Computed values

DFT (PBEsol) run on hydroxylated m-ZrO2(-111) with 4.5 bridging OH/nm², band of the antisymmetric Si-C stretch of CH3 bonded to Si (mixed with the rock of CH3 bonded to Si; 2 modes per cell) at the reacting site after the step O-H* + SiMe3(NMe2) → O-SiMe3* + HNMe2, 1.3 nm² surface cell (remark: the product may have lower forms) finished: mean bond length ⟨r⟩ of the stretching bonds = 1.872 Å
DFT (PBEsol) run on α-cristobalite SiO2(101) surface with 4.9 single silanol groups per nm², band of the O-H stretch of OH bonded to Ru (one mode per cell) at the reacting site after the step O-Ru(C5H5)(CO)2* + H2O → O-Ru(OH)(CO)2* + CpH (earlier: RuCpEt(CO)2 binds at O-H and loses Et as C2H6), 1.6 nm² surface cell (remark: the product may have lower forms) finished: mean bond length ⟨r⟩ of the stretching bonds = 0.971 Å
DFT (PBEsol) run on dimerized Si(100) slab (2×1 reconstruction, one terminal H per dimer atom), band of the antisymmetric Al-C stretch of CH3 bonded to Al (one mode per cell) at the reacting site after the step Si-H* + AlMe3 → Si-AlMe2* + CH4, 1.2 nm² surface cell (remark: the product may have lower forms) finished: mean bond length ⟨r⟩ of the stretching bonds = 1.955 Å
r2SCAN+rVV10 run on β-Si3N4(0001) with NH2 and NH coverages of 6.0 and 6.0 nm⁻², band of the symmetric N-C stretch of CH3 bonded to N (one mode per cell) at the reacting site after the step N-Hf(NH2)(NMe2)2* + NH3 → N-Hf(NH2)2(NMe2)* + HNMe2 (earlier: Hf(NMe2)4 binds at N-H and loses NMe2 as HNMe2, then NH3 replaces the grafted group's NMe2 with NH2, releasing HNMe2), 1.5 nm² surface cell (remark: the product may have lower forms) finished: mean bond length ⟨r⟩ of the stretching bonds = 1.448 Å, longitudinal interatomic force constant (Cartesian IFC) of the bond = 20.2 eV/Å², participation of the named motion in the band = 70 %
DFT (PBEsol) run on amorphous InGaZnO4 slab bearing 6.9 OH per square nanometer of surface, band of the symmetric C-H stretch of CH3 bonded to C (2 modes per cell) at the reacting site before the step O-SiH2(NEt2)* + H2O → O-SiH2(OH)* + HNEt2 (earlier: SiH2(NEt2)2 binds at O-H and loses NEt2 as HNEt2), 1.2 nm² surface cell (remark: one small patch, and a learned potential made the glass) finished: mean bond length ⟨r⟩ of the stretching bonds = 1.103 Å
rev-vdW-DF2 run on pristine Mo(110), band of the B-Cl stretch of Cl bonded to B and Mo (mixed with the symmetric Mo-B stretch of B bonded to two Cl and three Mo; one mode per cell) at the reacting site after the step BCl3 → BCl2* + Cl*, 1.1 nm² surface cell (remark: the product may have lower forms) finished: mean bond length ⟨r⟩ of the stretching bonds = 1.852 Å
rev-vdW-DF2 run on Ge(100)-(2×1), with one H on each dimer atom, band of the antisymmetric N-C stretch of CH3 bonded to N (3 modes per cell) at the reacting site after the step Ge-H* + Hf(NMe2)4 → Ge-Hf(NMe2)3* + HNMe2, 1.3 nm² cell (remark: the product may have lower forms) finished: mean bond length ⟨r⟩ of the stretching bonds = 1.453 Å
DFT (PBEsol) run on hydroxylated m-HfO2(001) with 7.6 bridging OH/nm², band of the Hf-O stretch of O bonded to Hf and Mo (mixed with the antisymmetric Hf-O stretch of OH bonded to two Hf; one mode per cell) at the reacting site after the step O-H* + MoO2Cl2 → O-MoO2Cl* + HCl, 1.1 nm² surface cell (remark: the product may have lower forms) finished: mean bond length ⟨r⟩ of the stretching bonds = 2.266 Å
r2SCAN+rVV10 run on pristine Al(111), band of the symmetric C-H stretch of CH3 bonded to N (2 modes per cell) at the reacting site after the step SiMe3* → SiMe2* + Me* (earlier: SiMe3(NMe2) dissociates at its bond to NMe2), 1.1 nm² surface cell (remark: the product may have lower forms) finished: mean bond length ⟨r⟩ of the stretching bonds = 1.097 Å, longitudinal interatomic force constant (Cartesian IFC) of the bond = 28.7 eV/Å²
r2SCAN+rVV10 run on hydroxyl-terminated α-Al2O3(0001) (15.3 μ-OH/nm²), band of the Al-O stretch of OH bonded to two Al (one mode per cell) at the reacting site after the step O-H* + O-SiMe2(NMe2)* → (O)2SiMe2* + HNMe2 (earlier: SiMe2(NMe2)2 binds at O-H and loses NMe2 as HNMe2), 1.4 nm² surface cell (remark: the product may have lower forms) finished: mean bond length ⟨r⟩ of the stretching bonds = 1.814 Å, longitudinal interatomic force constant (Cartesian IFC) of the bond = 11.2 eV/Å²
rev-vdW-DF2 run on pristine Rh(111), band of the C-C stretch of CH bonded to two C and Co (mixed with the bend of CH bonded to two C and Co; the higher in wavenumber of 2 such; 2 modes per cell) at the reacting site after the step CoCp(CO)2 → Co(C5H5)(CO)* + CO*, 1.0 nm² surface cell (remark: the product may have lower forms) finished: mean bond length ⟨r⟩ of the stretching bonds = 1.432 Å
DFT (PBEsol) run on pristine Ru(0001), band of the antisymmetric W-F stretch of F bonded to W (one mode per cell) at the reacting site before the step WF4* → WF3* + F* (earlier: WF6 dissociates at its bond to F, then the fragment gives F to the face), 1.0 nm² surface cell finished: mean bond length ⟨r⟩ of the stretching bonds = 1.846 Å
r2SCAN+rVV10 run on sphalerite-type ZnS(110) with a 2:1 mix of molecular and dissociated (SH + H) H2S, totaling one molecule per surface Zn, band of the free S-H stretch of weakly hydrogen-bonded SH2 bonded to Zn (one mode per cell) at the reacting site after the step S-H* + HfCl4 → S-HfCl3* + HCl, 1.2 nm² surface cell (remark: the product may have lower forms) finished: mean bond length ⟨r⟩ of the stretching bonds = 1.345 Å, longitudinal interatomic force constant (Cartesian IFC) of the bond = 24.8 eV/Å²